{"formula": "ordered Rb0.5K2.5As", "sg": "P3m1", "case": "(11-20) facet, 11.5 Å film", "xc": "DFT (PBEsol)", "surface formation energy [J/m^2]": 0.25}